Computed values

At the DFT-r2SCAN level, the (001) surface of In (space group I4/mmm) (13.9 Å film) shows a work function φ of 4.11 eV. Measurements on In (I4/mmm) find a work function of 4.09 eV (polycrystal, photoelectric effect).

At the PBE+D3(BJ) level, a 2D slab of hexagonal NbS<sub>2</sub> (space group P6<sub>3</sub>/mmc) (3-layer slab) shows a work function φ of 6.13 eV.